First-principles data

HSE06 run on V_O–2F complex near the o-HfO2(100)/a-SiO2 interface, in o-HfO2, 0.7 Å away from interface 1 (remark: one site in one model; this method missed its lab check) finished: isotropic Hf-177 hyperfine coupling constant of the atom with the largest spin density, charge state -1 = 34.9 MHz